{"formula": "NbCoP", "sg": "Pnma", "xc": "hybrid DFT (HSE06)", "calculated band-gap energy [eV]": 0.00}
{"formula": "orthorhombic Ni2Cu5Al", "sg": "#55", "case": "neutral V(Cu) defect (site 3 of 3), 32-atom supercell", "xc": "hybrid DFT (HSE06)", "near-Fermi-level density of states (DOS, window half-width ≈ 0.4 eV) [states/eV per atom]": 0.235}
{"formula": "K2PbSnAs2", "sg": "P3m1", "xc": "BLYP", "bulk elastic modulus [GPa]": 18}
{"formula": "monoclinic K2AgAuS2 (100) surface", "sg": "#12", "case": "12.1 Å thin film", "xc": "LAK", "remark": "doubtful: it includes the strain energy of another functional's geometry", "specific surface energy [J/m²]": 0.34}
{"formula": "trigonal MgCuAs", "sg": "#156", "xc": "PET-OMat-S (machine-learned potential)", "bulk elastic modulus [GPa]": 56}
{"formula": "triclinic MgGa2Se2Te2", "sg": "#1", "case": "neutral Mg(Ga) defect (site 1 of 2), 35-atom supercell, referenced to the pure elements", "xc": "DFT (r2SCAN)", "E_form [eV]": -0.11}
{"formula": "rhombohedral Y2GaTe", "sg": "#166", "xc": "DFT (r2SCAN)", "V/N [A^3/atom]": 27.6}
{"formula": "hexagonal Hf4GaAsN2", "sg": "#187", "xc": "DFT (PBEsol)", "lowest zone-center optical phonon frequency (negative if imaginary) [1/cm]": 69.68}
{"formula": "HfPtGa", "sg": "P-62c", "case": "Ta substituting for Hf, 1 in 12", "xc": "r2SCAN+D3(BJ)-ATM", "near-Fermi-level density of states (DOS, window half-width ≈ 0.4 eV) [states/eV per atom]": 0.292}
{"formula": "monoclinic N2S3Cl2", "sg": "#4", "case": "ultrathin sheet, 1 ML", "xc": "HSE06+D3", "avg. NN distance rNN [Å]": 1.818, "thickness between the outermost atoms [Å]": 2.803, "unit-cell parameter a [Å]": 5.451, "unit cell dimension b [Å]": 6.486}
{"formula": "cubic VMnRuCo", "sg": "#216", "xc": "optB86b-vdW", "remark": "doubtful: it includes the strain energy of another functional's geometry", "ΔEf [eV per atom]": -0.08}
{"formula": "monoclinic TiMo8", "sg": "#12", "xc": "N12", "calculated band-gap energy [eV]": 0.00}
{"formula": "Be2CuGaS4", "sg": "I-42m", "xc": "hybrid DFT (HSE06)", "hole conductivity effective mass (directional harmonic mean) [mₑ]": 0.550}
{"formula": "rhombohedral SrNiCu2 (11-20) surface", "sg": "#166", "case": "4.1 Å thin film", "xc": "DFT (PBEsol)", "near-Fermi-level density of states (DOS, window half-width ≈ 0.2 eV) [states/eV per atom]": 0.614}
{"formula": "orthorhombic CsFe2SbP", "sg": "#63", "xc": "PBEsol+SOC", "magnetic moment [μ_B/atom]": 0.24}
{"formula": "rhombohedral ZrMnZnCu3", "sg": "#160", "xc": "DFT-LDA", "ΔEf [eV per atom]": -0.04}
{"formula": "tetragonal Sc2HfZr4Ti", "sg": "#123", "case": "neutral V(Sc) defect (next to 4 Hf and 8 Zr), 32-atom supercell", "xc": "r2SCAN+D3(BJ)-ATM", "near-Fermi-level density of states (DOS, window half-width ≈ 0.4 eV) [states/eV per atom]": 1.383}
{"formula": "trigonal Mg2CdZnO4", "sg": "#156", "case": "F(O) defect (next to 1 Cd and 3 Zn), sublattice concentration 1/16", "xc": "r2SCAN+D3(BJ)-ATM", "remark": "doubtful: it includes the strain energy of another functional's geometry", "energy of substitution [eV]": -0.08}
{"formula": "orthorhombic Zr4CuC2", "sg": "#63", "case": "neutral Cu(Zr) defect (next to 3 C), 28-atom supercell", "xc": "DFT (PBEsol)", "near-Fermi-level density of states (DOS, window half-width ≈ 0.4 eV) [states/eV per atom]": 0.650}
{"formula": "monoclinic Cd5ZnS5Te", "sg": "#8", "xc": "hybrid DFT (HSE06)", "calculated widest band gap in the vicinity of the Fermi level [eV]": 1.399, "calculated energy gap between occupied and unoccupied states [eV]": 1.399}
{"formula": "trigonal IrSn", "sg": "#164", "case": "Ni(Sn) defect, sublattice concentration 1/18", "xc": "DFT (r2SCAN)", "near-Fermi-level density of states (DOS, window half-width ≈ 0.4 eV) [states/eV per atom]": 0.503}
{"formula": "monoclinic Na2Li2NpO5", "sg": "#8", "xc": "DFT (r2SCAN)", "largest single-site spin moment (m_max) [μ_B]": 1.247}
{"formula": "hexagonal Sr2Cu3Al6 (10-10) surface", "sg": "#189", "case": "13.4 Å thin film", "xc": "r2SCAN+D3(BJ)-ATM", "electron work function [eV]": 2.96}
{"formula": "trigonal Pb2SnSTe2 (11-20) surface", "sg": "#156", "case": "4.4 Å thin film", "xc": "r2SCAN+rVV10+SOC", "calculated band-gap energy [eV]": 1.19}